Simulation summary

the reaction Ru(Me-amd)2(CO)2* → Ru(CH3NC(CH3)NCH2)(Me-amd)(CO)2* + H* on Ru(0001) precovered with 5.7 CO per nm² (1.59 nm² cell, Me-amd: N,N'-dimethylacetamidinate) was studied in r2SCAN+rVV10//rev-vdW-DF2 (remark: the same calculation in rev-vdW-DF2 missed its lab check on clean surfaces' barriers; the clean surface was searched harder than the layer), where its transition-state energy relative to that on the clean surface, both referenced to the gas phase equals 0.45 eV.